Relaxed structures from a DFT study of a vacancy of C next to interstitial H in C (Fd-3m)

They can include metastable forms, forms that only their symmetry keeps from distorting, and reference structures, such as a clean host or a free molecule. Many lattices were held, and may come from another functional. Learned potentials proposed many of the starting structures, and made any amorphous part.

A supercell with the defect (215 C and 1 H atoms, charge -3), relaxed in r2SCAN:
216
Lattice="0 0 10.6793 0 -10.6793 0 10.6793 0 0" pbc="T T T"
C 0.448 -10.239 0.44
C 7.566 -10.235 0.444
C 2.225 -8.456 0.443
C 5.785 -8.454 0.445
C 9.346 -8.456 0.443
C 0.446 -6.676 0.444
C 4.004 -6.674 0.445
C 7.564 -6.674 0.444
C 5.781 -4.892 0.441
C 9.344 -4.895 0.444
C 3.999 -3.112 0.436
C 7.564 -3.116 0.443
C 2.229 -1.342 0.435
C 9.346 -1.337 0.444
C 4.001 -10.227 0.453
C 2.232 -4.908 0.459
C 0.433 -3.108 0.459
C 5.793 -1.339 0.453
C 3.117 -9.341 1.338
C 6.675 -9.345 1.334
C 10.236 -9.347 1.332
C 1.335 -7.566 1.335
C 4.894 -7.564 1.334
C 8.455 -7.565 1.334
C 3.11 -5.793 1.344
C 6.672 -5.783 1.333
C 10.235 -5.784 1.335
C 1.334 -4.006 1.338
C 4.889 -4.002 1.33
C 8.453 -4.005 1.335
C 3.115 -2.225 1.33
C 6.678 -2.224 1.339
C 10.226 -2.231 1.343
C 1.338 -0.452 1.329
C 4.896 -0.444 1.337
C 8.456 -0.446 1.334
C 2.225 -10.236 2.223
C 5.785 -10.235 2.225
C 9.345 -10.236 2.223
C 0.446 -8.456 2.223
C 4.003 -8.454 2.226
C 7.565 -8.455 2.224
C 2.227 -6.679 2.229
C 5.784 -6.674 2.223
C 9.345 -6.674 2.224
C 0.446 -4.894 2.227
C 4.003 -4.896 2.225
C 7.563 -4.894 2.224
C 2.225 -3.115 2.225
C 5.784 -3.116 2.224
C 9.34 -3.113 2.229
C 0.445 -1.337 2.224
C 4.004 -1.336 2.224
C 7.566 -1.337 2.226
C 1.335 -9.345 3.113
C 4.894 -9.345 3.115
C 8.455 -9.345 3.115
C 3.114 -7.566 3.113
C 6.674 -7.564 3.115
C 10.235 -7.564 3.115
C 1.335 -5.784 3.117
C 4.894 -5.784 3.114
C 8.455 -5.784 3.115
C 3.115 -4.003 3.116
C 6.674 -4.005 3.114
C 10.235 -4.004 3.117
C 1.336 -2.225 3.116
C 4.894 -2.225 3.116
C 8.453 -2.226 3.113
C 3.114 -0.446 3.115
C 6.674 -0.446 3.115
C 10.234 -0.445 3.113
C 0.446 -10.235 4.003
C 4.004 -10.234 4.005
C 7.564 -10.236 4.005
C 2.227 -8.45 4
C 5.784 -8.456 4.005
C 9.345 -8.455 4.005
C 0.446 -6.673 4.006
C 4.003 -6.679 4.001
C 7.565 -6.674 4.005
C 2.226 -4.894 4.007
C 5.784 -4.894 4.004
C 9.346 -4.894 4.006
C 0.446 -3.114 4.007
C 4.005 -3.114 4.007
C 7.569 -3.113 4
C 2.226 -1.335 4.006
C 5.785 -1.336 4.006
C 9.34 -1.337 4
C 3.11 -9.335 4.886
C 6.673 -9.346 4.896
C 10.235 -9.344 4.895
C 1.335 -7.562 4.895
C 4.895 -7.565 4.895
C 8.455 -7.564 4.895
C 3.119 -5.791 4.889
C 6.674 -5.784 4.896
C 10.237 -5.781 4.898
C 1.342 -3.997 4.904
C 4.896 -4.005 4.894
C 8.457 -4.004 4.896
C 3.115 -2.224 4.905
C 6.683 -2.23 4.887
C 10.228 -2.22 4.888
C 4.888 -0.451 4.901
C 1.334 -0.443 4.893
C 8.453 -0.445 4.894
C 2.232 -10.22 5.771
C 5.781 -10.238 5.787
C 9.344 -10.235 5.785
C 0.446 -8.452 5.785
C 4.003 -8.454 5.783
C 7.564 -8.456 5.785
C 2.226 -6.672 5.785
C 5.784 -6.675 5.785
C 9.346 -6.673 5.786
C 0.451 -4.889 5.79
C 3.999 -4.904 5.775
C 7.567 -4.894 5.785
C 2.233 -3.107 5.8
C 5.798 -3.108 5.773
C 9.347 -3.114 5.785
C 0.435 -1.341 5.774
C 3.999 -1.34 5.798
C 7.565 -1.337 5.784
C 1.334 -9.341 6.673
C 4.889 -9.349 6.677
C 8.453 -9.344 6.674
C 3.115 -7.563 6.676
C 6.674 -7.565 6.674
C 10.235 -7.562 6.675
C 1.342 -5.775 6.682
C 4.896 -5.785 6.675
C 8.457 -5.784 6.675
C 3.141 -3.989 6.69
C 6.677 -4.005 6.674
C 10.244 -3.997 6.682
C 4.885 -2.251 6.685
C 1.35 -2.197 6.688
C 8.456 -2.225 6.676
C 3.087 -0.453 6.683
C 6.669 -0.451 6.678
C 10.234 -0.443 6.674
C 4.074 -3.179 7.5
C 2.161 -1.263 7.497
C 0.433 -10.221 7.571
C 3.999 -10.243 7.567
C 7.564 -10.236 7.563
C 2.225 -8.454 7.564
C 5.784 -8.455 7.563
C 9.34 -8.45 7.566
C 0.446 -6.672 7.565
C 4.005 -6.672 7.565
C 7.569 -6.679 7.566
C 2.233 -4.879 7.573
C 5.798 -4.906 7.572
C 9.347 -4.894 7.566
C 0.462 -3.107 7.572
C 7.565 -3.115 7.564
C 5.776 -1.341 7.568
C 9.347 -1.335 7.565
C 10.226 -9.336 8.449
C 6.683 -5.792 8.449
C 4.885 -3.994 8.428
C 1.347 -0.455 8.426
C 3.115 -9.35 8.454
C 6.678 -9.341 8.455
C 1.337 -7.563 8.454
C 4.894 -7.563 8.454
C 8.453 -7.566 8.453
C 3.115 -5.775 8.455
C 10.228 -5.791 8.459
C 1.35 -3.991 8.482
C 8.456 -4.003 8.455
C 6.669 -2.225 8.454
C 10.245 -2.225 8.454
C 4.9 -0.439 8.467
C 8.456 -0.446 8.454
H 3.416 -1.928 8.75
C 2.229 -10.244 9.337
C 5.793 -10.226 9.34
C 9.346 -10.235 9.342
C 0.445 -8.455 9.342
C 4.005 -8.455 9.343
C 7.566 -8.454 9.342
C 2.226 -6.673 9.344
C 5.785 -6.674 9.343
C 9.34 -6.679 9.342
C 0.435 -4.905 9.338
C 3.999 -4.882 9.339
C 7.565 -4.896 9.342
C 5.776 -3.111 9.338
C 9.347 -3.115 9.344
C 0.461 -1.342 9.337
C 7.565 -1.336 9.343
C 2.161 -3.182 9.416
C 4.053 -1.288 9.391
C 1.339 -9.35 10.227
C 4.896 -9.342 10.235
C 8.456 -9.346 10.233
C 3.115 -7.564 10.233
C 6.674 -7.564 10.233
C 10.234 -7.566 10.234
C 1.334 -5.786 10.236
C 4.888 -5.778 10.228
C 8.453 -5.785 10.234
C 3.087 -3.996 10.226
C 6.669 -4.002 10.228
C 10.234 -4.005 10.236
C 1.347 -2.254 10.224
C 4.9 -2.212 10.24
C 8.456 -2.225 10.233
C 10.242 -0.452 10.227
C 3.129 -0.441 10.239
C 6.677 -0.444 10.235
